Simulation summary

With MS0, we obtain for Sn$_2$ZnBeAs$_4$ [I$\bar{4}$2m] a calculated band gap E$_g$ of 0.5 eV.
Calculations on AgLaNa$_2$I$_6$ [P$\bar{3}$m1] with DSH yield a calculated band gap E$_g$ of 5.6 eV.
With optB88-vdW, we obtain for RhZr$_2$Mg [P4mm] a calculated band gap E$_g$ of 0.0 eV.
Calculations on SnGa$_2$HgAs$_4$ [I$\bar{4}$2m] with HSE06 yield a calculated band gap E$_g$ of 0.2 eV.
Calculations on SnCu$_2$MgSe$_3$Te [Cm] with HSE06 yield a calculated band gap E$_g$ of 0.9 eV.
Calculations on In$_2$TeSe [Ima2] with PBEsol yield a calculated band gap E$_g$ of 0.0 eV.
With HSE03, we obtain for Ta$_3$GeC [Cmcm] a calculated band gap E$_g$ of 0.0 eV.
Calculations on InAl$_3$S$_6$ [Cm] (+3% biaxial strain in the (001) plane, other dimensions held) with CAM-B3LYP yield a calculated band gap E$_g$ of 6.3 eV.
Calculations on alpha-Bi$_2$O$_3$ (+0.8% biaxial strain in the (001) plane) with GW (G0W0 from PBEsol) yield a calculated band gap E$_g$ of 3.1 eV. In experiments on unstrained Bi2O3 (α, monoclinic, P21/c), the band gap is 2.8 eV.
Calculations on SnSrAu$_2$Cl$_6$ [R$\bar{3}$] with DD-RSH-CAM+SOC yield a calculated band gap E$_g$ of 4.4 eV.
With HSE06, we obtain for Cd$_7$S$_4$TeSe$_2$ [Cm] a calculated band gap E$_g$ of 1.2 eV.
With HSE06, we obtain for Sc2NiAl [Pmm2] a calculated band gap E$_g$ of 0.0 eV.
Calculations on Al$_6$ScY$_2$ [P6/mmm] with TM yield a calculated band gap E$_g$ of 0.0 eV.
With HISS+SOC, we obtain for RhLaP [I4$_1$md] a calculated band gap E$_g$ of 0.0 eV. Experimentally, it has a band gap of 0 eV (a metal, no gap).
With evGW0@PBEsol, we obtain for RbScO2 [P63/mmc] (at 1.5 GPa) a calculated band gap E$_g$ of 5.8 eV.
With HSE06, we obtain for Cu3NiAl8 [Pm-3m] (on the lattice of NiPt3Al8) a calculated band gap E$_g$ of 0.0 eV.
With vdW-DF2, we obtain for SrZn2Pd3 [P6/mmm] a calculated band gap E$_g$ of 0.0 eV.
With PBEsol, we obtain for ZnTlF3 [Pm-3m] a calculated band gap E$_g$ of 3.8 eV.
Calculations on GeClBr [C2/m] (at 4 GPa) with RS-DDH yield a calculated band gap E$_g$ of 3.2 eV.
Calculations on CdCaSrAsP [Cmc2$_1$] with HISS+SOC yield a calculated band gap E$_g$ of 1.8 eV.
With HSE06, we obtain for MoIr [P4/mmm] (on the lattice of VIr) a calculated band gap E$_g$ of 0.0 eV. As measured, unstrained MoIr (Pmma) has a band gap of 0 eV (a metal, no gap).
Calculations on BCT-ZnO (+2.4% uniaxial strain along [001]) with evGW0@r2SCAN yield a calculated band gap E$_g$ of 2.8 eV. Measurements on unstrained ZnO (wurtzite, P63mc) find a band gap of 3.37 eV (bulk).
With DD-r2SCANH, we obtain for LiRbBr$_2$ [Immm] a calculated band gap E$_g$ of 7.3 eV.
With r²SCAN, we obtain for Ta2NbTi3C3 [P3m1] (on the lattice of Ta2NbMo3C3) a calculated band gap E$_g$ of 0.0 eV.
With HSE06, we obtain for TiScMg [I4mm] a calculated band gap E$_g$ of 0.0 eV.
With HISS, we obtain for Pb5SnTe6 [C2/m] a calculated band gap E$_g$ of 1.0 eV.
Calculations on CuAuBa$_2$ [R3m] (+2.4% uniaxial strain along [1-100], other dimensions held) with HSEsol yield a calculated band gap E$_g$ of 0.0 eV.
With LDA, we obtain for Sc$_2$GeTe [P6$_3$/mmc] (+2.4% uniaxial strain along [11-20]) a calculated band gap E$_g$ of 0.0 eV.
Calculations on CuBO$_2$ [C2/m] with r²SCAN yield a calculated band gap E$_g$ of 2.0 eV.
With PBEsol, we obtain for Ta6RuCo [Pm-3] a calculated band gap E$_g$ of 0.0 eV.
With r2SCAN+rVV10, we obtain for WHfCrN$_3$ [P3m1] a calculated band gap E$_g$ of 0.0 eV.
With r²SCAN, we obtain for full-Heusler TaFe2Al [Fm-3m] a calculated band gap E$_g$ of 0.7 eV.